Calculated properties

tetragonal Mn2Ru4SbAs in #123; PBEsol; energy of mixing from MnRu2Sb and MnRu2As in the Fm-3m structure: 8.302 meV/atom